[HSE06 on r2SCAN+rVV10 geometries] an α-In2Se3-type monolayer of GaInS3 (S-Ga-S-In-S from the bottom), relaxed from a polar start, fourfold metal below and sixfold above (remark: not checked against measurements): out-of-plane 2D polarisation (positive upwards) = -15.99 pC/m, change in electrostatic potential from the vacuum below to the vacuum above = -1.806 V
[HSE06 on r2SCAN+rVV10 geometries] CuSbP₂S₆ monolayer isostructural with monolayer CuInP₂S₆, relaxed from a polar start, dipole pointing up (remark: not checked against measurements; another form is lower than the polar one): out-of-plane 2D polarisation (positive upwards) = 2.05 pC/m, change in electrostatic potential from the vacuum below to the vacuum above = 0.232 V